Computed values

| Crystal | Space group | Functional | Largest principal refractive index at 1550 nm |
|---|---|---|---|
| GaAlAsP | No. 24 | r2SCAN with the gap of HSE06, with independent particles | 2.98 |